First-principles data

Q: What does PBEsol ΔSCF on r2SCAN+rVV10 geometries give for a Mo atom (in ClMoO2; bonded to 2 O and Cl, and to Ag of the surface) of the adsorbed product of the step MoO2Cl2 → MoO2Cl* + Cl* on clean (111) surface of silver (at a coverage of 0.87/nm²) (remark: not checked against measurements; the product may have lower forms; less sure for a transition metal in a compound)?
A: The work-function-corrected Mo 3d5/2 BE shift (adsorbate-free surface Φ added) relative to Mo coordinated by 2 O and 2 Cl in gas-phase MoO2Cl2 is -5.04 eV.

Task: estimate the r2SCAN ΔSCF on r2SCAN+rVV10 geometries result for a Mo atom (bonded to 6 C, and to 2 Ta of the surface) of intact adsorbed Mo(CO)6 on clean (110) surface of tantalum (at a coverage of 0.81/nm²) (remark: not checked against measurements; less sure for a transition metal in a compound).
Answer: Mo 3d5/2 core-level shift vs. Mo bonded to 6 C in gaseous molybdenum hexacarbonyl (adsorbate-free surface work function added) -1.85 eV, initial-state part of the Mo 3d5/2 shift (relative to Mo bonded to 6 C in gaseous hexacarbonylmolybdenum, after adding the adsorbate-free surface's work function) 0.82 eV and final-state (screening) part of the Mo 3d5/2 shift (relative to Mo bonded to 6 C in gaseous hexacarbonylmolybdenum, after adding the adsorbate-free surface's work function) -2.67 eV

Q: What does r2SCAN ΔSCF on r2SCAN+rVV10 geometries give for a Mo atom (bonded to O and 4 Cl, and to 2 Si and Ti of the surface) of intact adsorbed MoOCl4 on clean C54-TiSi2(001) (at a coverage of 0.64/nm²) (remark: not checked against measurements; the thin slab distorts; the surface is metastable, as it has a lower form; partly dissociated, with a bond stretched by over 18%; at best metastable, as a reacted form is lower; about the mean of a spin-split line; less sure for a transition metal in a compound)?
A: The ΔBE(Mo 3d5/2) vs. Mo bonded to O and 4 Cl in MoOCl4(g) (adsorbate-free surface work function added) is -7.80 eV, the initial-state part of the Mo 3d5/2 shift (relative to Mo bonded to O and 4 Cl in gaseous MoOCl4, after adding the adsorbate-free surface's work function) is -4.65 eV and the final-state (screening) part of the Mo 3d5/2 shift (relative to Mo bonded to O and 4 Cl in gaseous MoOCl4, after adding the adsorbate-free surface's work function) is -3.15 eV.

Task: estimate the r2SCAN ΔSCF on r2SCAN+rVV10 geometries result for a Mo atom (bonded to 2 O and 2 Cl, and to S of the surface) of intact adsorbed MoO2Cl2 on bare zinc-blende ZnS(110) (at a coverage of 0.82/nm²) (remark: not checked against measurements; less sure, as electrons probably drifted into a level that the hole pulls down; less sure for a transition metal in a compound).
Answer: Mo 3d5/2 core-level shift (CLS) referenced to Mo with 2 O and 2 Cl neighbors in the free MoO2Cl2 molecule -2.22 eV and final-state (relaxation) contribution to the Mo 3d5/2 binding-energy shift vs Mo bound to 2 O and 2 Cl in gaseous MoO2Cl2 -2.88 eV

Q: What does r2SCAN ΔSCF on r2SCAN+rVV10 geometries give for a Mo atom (in C6MoO6; bonded to 6 C, and to 2 Ta of the surface) of reacted Mo(CO)6 (split into C5MoO5 (on Ta) and CO (on Ta)) on bare θ-TaN(0001), ending in Ta (at a coverage of 1.12/nm²) (remark: not checked against measurements; the surface is metastable, as it has a lower form; other products may be lower; less sure for a transition metal in a compound)?
A: The Mo 3d5/2 core-level shift vs. Mo bonded to 6 C in gaseous molybdenum hexacarbonyl (adsorbate-free surface work function added) is -1.71 eV, the initial-state part of the Mo 3d5/2 shift (relative to Mo bonded to 6 C in gaseous hexacarbonylmolybdenum, after adding the adsorbate-free surface's work function) is 0.94 eV and the final-state (screening) part of the Mo 3d5/2 shift (relative to Mo bonded to 6 C in gaseous hexacarbonylmolybdenum, after adding the adsorbate-free surface's work function) is -2.65 eV.